ωB97M-V//ωB97X-D3(BJ) run on dissociative electron attachment to gas-phase SnH2Cl yielding Cl⁻ and SnH2 (remark: not checked against measurements) finished: thermochemical threshold energy at 0 K = -0.73 eV
r²SCAN run on amorphous In-Ga-Zn oxide (In:Ga:Zn = 10:1:1), In atom (bonded to 6 O; 3.92 Å from the defect) at interstitial H (charge -1; as H on metal; nearest metals In at 1.8 Å, In at 2.1 Å, Ga at 2.9 Å, In at 3.6 Å and In at 3.7 Å) (remark: not checked against measurements; a learned potential made the glass; usually not the lowest form at this charge; without the cell's charged background, about 0.2 eV higher per unit of positive charge; with the core hole its sign may differ) finished: initial-state In 1s binding-energy shift (relative to its element's mean in the defect-free film) = -0.46 eV, initial-state In 1s binding-energy shift (relative to the same atom without the defect) = -0.35 eV